Computed values

WMo2Al (space group #225), aluminum-site mercury, 25% Hg | LDA | near-Fermi-level density of states (DOS, window half-width ≈ 0.4 eV) 0.805 states/eV per atom
Sr2Pd6BSi (space group #12) | GGA-PBEsol | near-Fermi-level density of states (DOS, window half-width ≈ 0.4 eV) 0.382 states/eV per atom
Sc6CoTe2 (space group P-62m), neutral Co interstitial, 27-atom cell | HSE12s | near-Fermi-level density of states (DOS, window half-width ≈ 0.4 eV) 0.595 states/eV per atom
PdSe2 (space group Pa-3) | HSE12 | near-Fermi-level density of states (DOS, window half-width ≈ 0.4 eV) 0.413 states/eV per atom
CaMgPd2Si2 (space group P-3m1), Pt substituting for Pd, 1 in 18 | HSE | near-Fermi-level density of states (DOS, window half-width ≈ 0.4 eV) 0.333 states/eV per atom
MgTi2C (space group #166) | HSE | near-Fermi-level density of states (DOS, window half-width ≈ 0.4 eV) 0.380 states/eV per atom
Hf4BC3 (space group #221), neutral hafnium vacancy defect (next to 2 B and 4 C), 32-atom cell | r2SCAN+rVV10 | near-Fermi-level density of states (DOS, window half-width ≈ 0.4 eV) 0.308 states/eV per atom
PtCu3 (space group #194) | r²SCAN | near-Fermi-level density of states (DOS, window half-width ≈ 0.4 eV) 0.371 states/eV per atom
L12 TaRh3 (space group #221), tantalum-site indium, 1 in 8 | r2SCAN+SOC | near-Fermi-level density of states (DOS, window half-width ≈ 0.4 eV) 0.628 states/eV per atom
Ta5WC6 (space group C2/m) | optPBE-vdW | near-Fermi-level density of states (DOS, window half-width ≈ 0.4 eV) 0.346 states/eV per atom
Cd2ZrScBi2 (space group #115) | SCAN | near-Fermi-level density of states (DOS, window half-width ≈ 0.4 eV) 0.570 states/eV per atom
LaCr6S8 (space group R-3) | LDA | near-Fermi-level density of states (DOS, window half-width ≈ 0.4 eV) 0.527 states/eV per atom
Rh2Pd7 (space group #162) | HSE | near-Fermi-level density of states (DOS, window half-width ≈ 0.4 eV) 1.236 states/eV per atom
TiTaRu2 (space group #65), ruthenium-site nickel (site 1 of 2), 1 in 12 | GGA-PBEsol | near-Fermi-level density of states (DOS, window half-width ≈ 0.4 eV) 0.767 states/eV per atom
Zr4NiGa (space group I422), neutral Ga-on-Ni antisite, 24-atom cell | HSEsol | near-Fermi-level density of states (DOS, window half-width ≈ 0.4 eV) 0.845 states/eV per atom
ordered Mg0.5Zn1.5Y (space group #164) | HISS | near-Fermi-level density of states (DOS, window half-width ≈ 0.4 eV) 0.391 states/eV per atom
RuIrS4 (space group P21/c) | HSE | near-Fermi-level density of states (DOS, window half-width ≈ 0.4 eV) 0.383 states/eV per atom
Ti2RuPt5 (space group #55), neutral ruthenium antisite on the platinum site (site 3 of 3), 32-atom cell | SCAN | near-Fermi-level density of states (DOS, window half-width ≈ 0.4 eV) 0.475 states/eV per atom
HfAg3S4 (space group P-43m), V substituting for Hf, 1 in 4 | r²SCAN | near-Fermi-level density of states (DOS, window half-width ≈ 0.4 eV) 0.576 states/eV per atom
Pd2CuSn (space group P4/mmm), neutral Sn vacancy, 32-atom cell | r²SCAN | near-Fermi-level density of states (DOS, window half-width ≈ 0.4 eV) 0.378 states/eV per atom
NiZnGa (space group #131), neutral zinc antisite on the nickel site, 24-atom cell | GGA-PBEsol | near-Fermi-level density of states (DOS, window half-width ≈ 0.4 eV) 0.362 states/eV per atom
Mo2PtAl9 (space group #146), neutral molybdenum vacancy defect (next to 12 Al), 48-atom cell | r2SCAN+D3(BJ)-ATM | near-Fermi-level density of states (DOS, window half-width ≈ 0.4 eV) 0.418 states/eV per atom
Mg9In2Al (space group #123), neutral aluminum self-interstitial, 48-atom cell | HSE | near-Fermi-level density of states (DOS, window half-width ≈ 0.4 eV) 0.344 states/eV per atom
Zr6Bi2As (space group #157) | LDA | near-Fermi-level density of states (DOS, window half-width ≈ 0.4 eV) 0.863 states/eV per atom